WC predicts that KCu4S3 (P4/mmm) has a density of states N(E) averaged over approximately E_F ± 0.2 eV of 0.462 states/eV per atom.
PBEsol gives ordered Ta₃Al₀.₅Ga₀.₅ (Pm-3, no. 200) a density of states N(E) averaged over approximately E_F ± 0.2 eV of 1.298 states/eV per atom.
HSE06 gives HfRu3B (Pm-3m) a density of states N(E) averaged over approximately E_F ± 0.2 eV of 0.262 states/eV per atom.
r2SCAN gives PtAu₅ (C2/m, no. 12) (8 GPa) a density of states N(E) averaged over approximately E_F ± 0.2 eV of 0.324 states/eV per atom.
HISS gives YNiHgGe₂ (I-4m2, no. 119) ((001) biaxial strain, ε = +2.25%) a density of states N(E) averaged over approximately E_F ± 0.2 eV of 0.184 states/eV per atom, an energy difference ΔE with respect to the unstrained lattice of 9.611 meV/atom and a ⟨σ_∥⟩ (tension positive) of 3.405 GPa.
SOGGA11 gives Y₃PtZn₂ (P-3m1, no. 164) (in the unit cell of Sc₃PtZn₂) a density of states N(E) averaged over approximately E_F ± 0.2 eV of 0.545 states/eV per atom.
TASK predicts that AlHf₂Ti (P4/mmm, no. 123) has a density of states N(E) averaged over approximately E_F ± 0.2 eV of 0.964 states/eV per atom and an average electron speed at the Fermi level of 3.447 10⁵ m/s.
HSEsol predicts that LaCu₂In₃ (P6/mmm, no. 191) has a density of states N(E) averaged over approximately E_F ± 0.2 eV of 0.290 states/eV per atom, a Hill-averaged shear modulus G_H of 45.11 GPa, a polycrystalline Young's modulus (Hill) of 114.4 GPa, an elastic constant C11 of 132.2 GPa, an elastic constant C12 of 54.58 GPa and an elastic constant C13 of 57.48 GPa.
HSE06 gives SnHg₄Se₄Te (R3m, no. 160) (remark: doubtful) a density of states N(E) averaged over approximately E_F ± 0.2 eV of 0.184 states/eV per atom.
TPSS predicts that ordered Ge₀.₅Sn₀.₅ (Pmma, no. 51) has a density of states N(E) averaged over approximately E_F ± 0.2 eV of 0.099 states/eV per atom.
revTPSS predicts that ordered Sn₀.₃Ge₀.₃Si₀.₄ (R3m, no. 160) has a density of states N(E) averaged over approximately E_F ± 0.2 eV of 0.067 states/eV per atom.
HSE12s predicts that Sr₄ZnTl (P4/mmm, no. 123) has a density of states N(E) averaged over approximately E_F ± 0.2 eV of 0.738 states/eV per atom, a Hill-averaged shear modulus G_H of 14.51 GPa, a polycrystalline Young's modulus (Hill) of 34.24 GPa, an elastic constant C11 of 43.08 GPa, an elastic constant C12 of 3.26 GPa and an elastic constant C13 of 9.80 GPa.
AM05 predicts that Pt₂AuZn₃ (P4/mmm, no. 123) (1.5 GPa) has a density of states N(E) averaged over approximately E_F ± 0.2 eV of 0.260 states/eV per atom.
OFR2 predicts that Ge₂TeSe₆ (C2/m, no. 12) has a density of states N(E) averaged over approximately E_F ± 0.2 eV of 0.162 states/eV per atom.
r2SCAN gives TiTaMnNi (F-43m, no. 216) ((001) biaxial strain, ε = -0.5%) a density of states N(E) averaged over approximately E_F ± 0.2 eV of 1.097 states/eV per atom, an average electron speed at the Fermi level of 2.843 10⁵ m/s, an energy difference ΔE with respect to the unstrained lattice of 0.548 meV/atom and a ⟨σ_∥⟩ (tension positive) of -1.290 GPa.
PBEsol predicts that BaZn₂GeAl (I4mm, no. 107) has a density of states N(E) averaged over approximately E_F ± 0.2 eV of 0.325 states/eV per atom, a Hill-averaged shear modulus G_H of 38.04 GPa, a polycrystalline Young's modulus (Hill) of 93.69 GPa, an elastic constant C11 of 99.88 GPa, an elastic constant C12 of 26.14 GPa and an elastic constant C13 of 44.62 GPa.
LDA gives Pd₃Ag (Pmm2, no. 25) a density of states N(E) averaged over approximately E_F ± 0.2 eV of 1.426 states/eV per atom and an average electron speed at the Fermi level of 2.458 10⁵ m/s.
LDA predicts that Ba₂Ga (I4/mmm, no. 139) has a density of states N(E) averaged over approximately E_F ± 0.2 eV of 0.591 states/eV per atom and an average electron speed at the Fermi level of 5.296 10⁵ m/s.
MS0 gives La₄Pd₂Zn₂BC (I4/mmm, no. 139) (under uniaxial strain of -2.4% in the [100] direction) a density of states N(E) averaged over approximately E_F ± 0.2 eV of 0.566 states/eV per atom.
HSE12s+SOC predicts that MgCaPt2Al2 (P-3m1) has a density of states N(E) averaged over approximately E_F ± 0.2 eV of 0.319 states/eV per atom.
vdW-DF-C09 gives TiV₂SiC₄ (P3m1, no. 156) (in the unit cell of TiMo₂SiC₄) a density of states N(E) averaged over approximately E_F ± 0.2 eV of 0.498 states/eV per atom.
When unstrained RhMn (tetragonal CuAu (L1_0) type, P4/mmm) is measured, the ordered moment is 2.3 μB (for Mn, 77 K, neutron diffraction). r2SCAN+SOC gives CsCl-type RhMn (in the unit cell of RhGa) a density of states N(E) averaged over approximately E_F ± 0.2 eV of 0.788 states/eV per atom, a maximum atom-resolved spin moment of 3.682 Bohr magnetons and a largest absolute orbital contribution to an atom's magnetic moment of 0.017 Bohr magnetons.
HSE06 gives TiIr (Cmcm, no. 63) a density of states N(E) averaged over approximately E_F ± 0.2 eV of 0.406 states/eV per atom and a ΔE relative to Cmmm of 16.23 meV/atom.
WC predicts that ordered AgAl₀.₅In₀.₅ (R3m, no. 160) has a density of states N(E) averaged over approximately E_F ± 0.2 eV of 0.300 states/eV per atom and an average electron speed at the Fermi level of 11.92 10⁵ m/s.